First-principles data

InGaSe2 [R3m], Zn substituting for Ga, 1 in 7 by PET-OMat-S+D3(BJ) (machine-learned potential) => energy of substitution 0.34 eV
Cd$_{2}$Sn$_{3}$O$_{8}$ [#12], neutral vacancy on the cadmium sublattice ($\mathrm{V_{Cd}}$), simulation box of 26 atoms by DFT-LDA => net spin magnetic moment per cell 2 μB, maximum local spin moment 0.397 μB
Sn$_{2}$SiGe$_{3}$ [#8] by DFT (PBE) (remark: doubtful: it includes the strain energy of another functional's geometry) => formation energy 0.10 eV/atom
GaP [#166], germanium atom occupying a phosphorus lattice site ($\mathrm{Ge_{P}}$), (0001)-oriented, in-plane biaxial strain of +0.75%, 1 of 14 sites doped by DFT (PBEsol) => energy of substitution 1.11 eV
MgAl$_{2}$ [#139], neutral aluminum-on-magnesium antisite ($\mathrm{Al_{Mg}}$), simulation box of 27 atoms by RPBE => density of electronic states g(E) within roughly 0.4 eV on either side of the Fermi level 0.420 states/eV per atom
PdSeS [Pca21], (100) surface, 11.4 Å film by DFT (PBE) (remark: doubtful: it includes the strain energy of another functional's geometry) => surface formation energy 0.64 J m⁻²
Zr$_{2}$CN [#164], neutral vacancy on the zirconium sublattice ($\mathrm{V_{Zr}}$) (next to 3 C and 3 N), simulation box of 36 atoms by DFT (PBEsol) => density of electronic states g(E) within roughly 0.4 eV on either side of the Fermi level 0.256 states/eV per atom
3R-WS$_{2}$, 2D slab, layer number N = 1 by PBE+rVV10L => conduction band minimum below the vacuum level 3.88 eV
Ti$_{4}$FeCo$_{5}$Ga$_{2}$ [#38] by DFT (r2SCAN) (remark: doubtful) => density of electronic states g(E) within roughly 0.4 eV on either side of the Fermi level 0.978 states/eV per atom, degree of spin polarisation around E$_{F}$ -30.07 %, maximum local spin moment 2.484 μB
VMoH [#8], (010)-oriented surface, film thickness 6.3 Å by DFT (PBE) => density of electronic states g(E) within roughly 0.2 eV on either side of the Fermi level 0.716 states/eV per atom
SnGeS2Se2 [C2/m], sheet, 2 layers by PBEsol+D3(BJ) => conduction band minimum below the vacuum level 5.56 eV
TaNbAsP [#44], (010)-oriented surface, film thickness 6.9 Å by PET-OMAD-S (machine-learned potential) => surface formation energy 2.59 J m⁻²